SiC [P63mc], B_C substitutional defect at a (0001) double Shockley SF (DSSF) with (6,2) stacking, 4H, Zhdanov sequence towards the Si face, q = -1 by HSE06 on r2SCAN geometries (VASP) (remark: not checked against measurements; uncertain by about 0.01 eV from the potential step across the fault) => segregation energy (on the site nearest the fault plane, negative if bound, from the bulk's cubic site, from the side of the polar fault on which the guest's energy is lower) 0.165 eV, segregation energy (on the lowest site near the fault, negative if bound, from the bulk's cubic site, from the side of the polar fault on which the guest's energy is lower) 0.099 eV
Ru [P63/mmc], hafnium on a ruthenium site at an I2-type (0001) stacking fault by r²SCAN (remark: not checked against measurements) => segregation energy (on the site nearest the fault plane, negative if bound) -0.577 eV